Computed values

| compound | space group | system | theory | remark | result | measured |
|---|---|---|---|---|---|---|
| LiCrRu2 | Fm-3m | - | MACE-MPA-0 (machine-learned potential) | - | bulk modulus 161 GPa | - |
| Cu | Fm-3m | +2.4% uniaxial strain along [111], other dimensions held | GGA-PBEsol | - | density of states within about 0.2 eV of the Fermi level 0.301 states/eV per atom; mean Fermi velocity 10.81 10⁵ m/s; energy relative to the unstrained cell 3.200 meV/atom | - |
| dialuminum triselenide (Al2Se3) | P61 | - | HSE06@PBE | - | calculated smallest direct gap 3.393 eV | Al2Se3 (defect wurtzite, P63mc): band gap 3.1 eV (300 K) |
| Li4TaBiV2O12 | R3 | biaxially strained by +2.4% in the (0001) plane | GGA-PBEsol | - | lattice constant a 5.207 Å; lattice constant c 26.80 Å; density 5.633 g/cm³; mean distance to the nearest neighbour 1.881 Å; shortest distance from Ta to its first shell of neighbours 1.878 Å; longest distance from Ta to its first shell of neighbours 1.878 Å | - |
| BaAl2HfO6 | P4/mmm | under 5 GPa pressure | GGA-PBEsol | without LO-TO splitting | highest zone-center phonon frequency 886 cm-1 | - |
| Al2SeS | P3m1 | +1.6% biaxial strain in the (0001) plane | HSE06 hybrid DFT | - | calculated band gap 1.90 eV | - |
| L12 Pt3Ga | Pm-3m | - | r2SCAN+rVV10 | - | density of states within about 0.2 eV of the Fermi level 0.610 states/eV per atom; mean Fermi velocity 3.679 10⁵ m/s | - |
| GeSi2C2 | R3m | - | GFN1-xTB (tight binding) | doubtful: it relaxed to a cell whose proportions differ from the given one's by over 8% | volume 13.9 Å³/atom | - |